Computed values

Within HSE06, the point defect Ni(Si) in Si (silicon) (charge -1, spin 1/2, about Cs symmetry, nucleus: Si with 4 Si at 2.36 to 2.39 Å, 3.86 Å from the atom with the most spin, mean of 2 alike) (remark: not the lowest state that a search found; the ground state is unsure; the isotropic part lacks core polarization) is found to have a principal ²⁹Si hyperfine value (smallest in size) of 6.25 MHz, a principal ²⁹Si hyperfine value (middle in size) of 6.36 MHz and a principal ²⁹Si hyperfine value (largest in size) of 9.04 MHz.

Within HSE06, the point defect C(i) in beta-silicon nitride (charge 0, spin 1, about Cs symmetry, nucleus: Si with 4 N at 1.72 to 1.74 Å, 3.3 Å from the atom with the most spin, mean of 2 alike) (remark: the isotropic part lacks core polarization) is found to have a principal ²⁹Si hyperfine value (smallest in size) of -2.56 MHz, a principal ²⁹Si hyperfine value (middle in size) of -2.67 MHz and a principal ²⁹Si hyperfine value (largest in size) of -4.02 MHz.

Within HSE06, the V(Ge)–F(i) pair in zincblende Si0.5Ge0.5 (space group F-43m) (an ordered alloy, charge -1, spin 1, about Cs symmetry, nucleus: Si with 4 Ge at 2.39 to 2.40 Å, 2.39 Å from the atom with the most spin, mean of 2 alike) (remark: the isotropic part lacks core polarization) is found to have a principal ²⁹Si hyperfine value (smallest in size) of -3.54 MHz, a principal ²⁹Si hyperfine value (middle in size) of -4.53 MHz and a principal ²⁹Si hyperfine value (largest in size) of -8.58 MHz.

The C(Si)–O(i) pair in alpha-quartz silicon dioxide (space group P3_221) (charge +1, spin 1/2, about C1 symmetry, nucleus: Si with 4 O at 1.61 to 1.62 Å, 3.75 Å from the atom with the most spin) was studied in HSE06 (remark: the isotropic part lacks core polarization), where its principal ²⁹Si hyperfine value (smallest in size) equals -0.18 MHz, its principal ²⁹Si hyperfine value (middle in size) equals -0.23 MHz and its principal ²⁹Si hyperfine value (largest in size) equals -1.07 MHz.